Calculated properties

Task: estimate the r²SCAN-D4//ωB97X-D3(BJ) result for gaseous MoCl3(PMe3)⁻ (quintet, anion of: trichloro(trimethylphosphine)molybdenum).
Answer: electronic energy of the singlet relative to the quintet 0.59 eV and electronic energy of the triplet relative to the quintet 0.62 eV

Q: What does B2GP-PLYP-D3(BJ)//ωB97X-D3(BJ) give for gaseous ReO⁺ (quintet, cation of: rhenium monoxide) (remark: the singlet is spin-contaminated, so the true gap may differ much; a ground state's spin is unsure)?
A: The electronic energy of the singlet relative to the quintet is -0.14 eV.

Task: estimate the ωB97M-V//ωB97X-D3(BJ) result for gaseous MoCl2(PMe3)2 (name: dichlorobis(trimethylphosphine)molybdenum) (remark: the singlet is spin-contaminated, so the true gap may differ much; a ground state's spin is unsure).
Answer: electronic energy of the singlet relative to the quintet 0.37 eV

Task: estimate the B2GP-PLYP-D3(BJ)//ωB97X-D3(BJ) result for gaseous Ru(OMe)2 (name: dimethoxoruthenium) (remark: the singlet is spin-contaminated, so the true gap may differ much).
Answer: electronic energy of the singlet relative to the quintet 0.56 eV

Q: What does B2GP-PLYP-D3(BJ)//ωB97X-D3(BJ) give for gaseous RuHF (name: fluorohydridoruthenium) (remark: the singlet is spin-contaminated, so the true gap may differ much; a ground state's spin is unsure)?
A: The electronic energy of the singlet relative to the quintet is 0.65 eV.

Q: What does B2GP-PLYP-D3(BJ)//ωB97X-D3(BJ) give for gaseous RuH2Cl⁺ (quintet, rearranged, cation of: chlorodihydridoruthenium) (remark: the singlet is spin-contaminated, so the true gap may differ much; a ground state's spin is unsure)?
A: The electronic energy of the singlet relative to the quintet is 0.63 eV.

Q: What does ωB97M-V//ωB97X-D3(BJ) give for gaseous RuMeF2⁺ (quintet, cation of: difluoro(methyl)ruthenium) (remark: the singlet is spin-contaminated, so the true gap may differ much; a ground state's spin is unsure)?
A: The electronic energy of the singlet relative to the quintet is 0.41 eV.

Q: What does PBE0-D3(BJ)//ωB97X-D3(BJ) give for gaseous Cr(CO)3 (name: tricarbonylchromium) (remark: a ground state's spin is unsure)?
A: The electronic energy of the singlet relative to the quintet is 0.20 eV and the electronic energy of the triplet relative to the quintet is 0.37 eV.